Simulation summary

compound	space group	system	method	remark	result
gaseous Ru(PF3)5	-	10 Pa partial pressure, N2 buffer gas at 100 Pa	unimolecular rate theory on CCSD(T)//PBE0-D3(BJ)	the same calculation in ωB97M-V missed its lab check on main-group rates	log10 of an upper bound on the total one-step unimolecular decomposition rate in s⁻¹ (100 °C) -5.6; log10 of an upper bound on the total one-step unimolecular decomposition rate in s⁻¹ (200 °C) -0.3; log10 of an upper bound on the total one-step unimolecular decomposition rate in s⁻¹ (300 °C) 3.2; log10 of an upper bound on the total one-step unimolecular decomposition rate in s⁻¹ (400 °C) 5.6; temperature at which an upper bound on the total one-step unimolecular decomposition rate reaches 0.01 s⁻¹ 160 °C
Al(C2H5)2F* on Al-terminated Al3Ti(110)	-	-	detailed balance with unit sticking on r²SCAN+rVV10//rev-vdW-DF2	the same calculation in rev-vdW-DF2 missed its lab check on binding energies; some starts fell apart, so it may be short-lived	log10 of the desorption rate constant in s⁻¹ (200 °C) 2.1; log10 of the desorption rate constant in s⁻¹ (300 °C) 4.9; log10 of the desorption rate constant in s⁻¹ (400 °C) 6.8
Sn4 cluster adsorbed on the bare TiN(111) surface with Ti termination	-	lowest total energy among the structures sampled, no cluster-surface reaction	GGA-PBEsol	the same calculation in r2SCAN+rVV10 missed its lab check; includes a change of the slab's own moment; the program warned about an electronic state; the slab's magnetism may be an artefact	energy to detach one atom as an isolated adatom 0.32 eV; binding energy per atom against free atoms (positive if bound) 4.86 eV
single gas-phase pair of neutral Na and Au atoms	-	lowest electronic state found, relative to the separated-atom limit	scalar-relativistic LDA	not checked against measurements	interaction energy (0.25 Å apart) 8268.1 eV; interaction energy (0.3 Å apart) 5291.4 eV; interaction energy (0.35 Å apart) 3557.4 eV; interaction energy (0.4 Å apart) 2487.4 eV; interaction energy (0.45 Å apart) 1782.4 eV; interaction energy (0.5 Å apart) 1297.2 eV
gas-phase dissociation SnMe2(OH)2 → SnMe2(OH) + OH	-	-	r²SCAN-D4//ωB97X-D3(BJ)	not checked against measurements	bond dissociation energy at 0 K 3.88 eV
pristine Rh(111)	-	surface Rh atom (bonded to 9 Rh, and to Si of the adsorbate; 0.1 Å above the adsorbate-free surface's top heavy atom; one of 2 alike) beside reacted SiH2I2 (split into SiH (on Rh), H (on Rh) and 2 × I (on Rh)), coverage 1.01 × 10¹⁴ cm⁻²	r²SCAN on r²SCAN+rVV10 geometries	other products may be lower	Bader charge of Rh (ground state) -0.33 e; Bader charge of Rh (with the core hole, counting its charge) -0.37 e; range of the initial-state Rh 3d5/2 shifts over the like atoms (highest less lowest) 0.19 eV
3C-SiC	F-43m	Cl on C's site, 3C polytype, charge +2, spin 1/2, about Td symmetry	PBEsol on HSE06 geometries	the cell is far too small for this state	net spin on all the C atoms 0.23 electrons; net spin on all the Cl atoms 0.01 electrons; net spin on all the Si atoms 0.76 electrons
low-density amorphous InGaZnO4 (5.24 g/cm³)	-	O atom (bonded to 1 In and 2 Zn; to 1 In, 2 Ga and 1 Zn without the defect; 2.81 Å from the defect) at an O vacancy (charge 0; the missing O was bonded to 2 In and 2 Zn; nearest metals In at 2.1 Å, In at 2.1 Å, Zn at 2.5 Å, Zn at 2.6 Å and Ga at 3.7 Å)	r²SCAN	such values missed their lab check; a learned potential made the glass; includes a lasting rearrangement of the glass	quadrupole coupling C_Q of ¹⁷O 4.29 MHz; field-gradient asymmetry η 0.33
RuH2(PF3)(ads) → RuH2(ads) + PF3(ads) on RuAl(100) with Al termination	-	-	RPBE//rev-vdW-DF2	this method puts whole depositions too far uphill; an adsorbate has partly split	reaction energy (each species adsorbed separately) 0.39 eV
scandium trialuminide	Pm-3m, no. 221	freestanding 1.89-nm-thick (111)-oriented thin film, 8 layers of atoms, upper face decorated with ordered hydrogen adatoms at an areal density of 3.5 nm⁻²	RPBE on rescaled r²SCAN geometries	not checked against measurements	adsorption energy per H atom (against ½ H2, negative if bound, without zero-point energy) -0.26 eV
monoclinic HfO2	P21/c	vacancy of Hf, charge -1, spin 1/2, about C1 symmetry, nucleus: Hf with 7 O at 2.02 to 2.26 Å, 3.1 Å from the atom with the most spin	r²SCAN on HSE06 geometries	the state is in doubt; the isotropic part lacks core polarization	isotropic ¹⁷⁷Hf hyperfine coupling a -7.00 MHz; axial ¹⁷⁷Hf hyperfine coupling b (A∥ = a + 2b) 0.50 MHz
nitrogen substituting for oxygen in amorphous indium gallium zinc oxide (In:Ga:Zn = 1:1:2)	-	O site, d(Ga–O) = 1.86, 1.88 Å and d(Zn–O) = 1.99 Å in the defect-free cell	HSE06 (relaxed in HSE06)	a learned potential made the glass; not checked against measurements, and a related check on crystals missed; the RPA puts such levels lower in energy; one site in one model; includes a lasting rearrangement of the glass	transition level below conduction band (+1/-1) 1.22 eV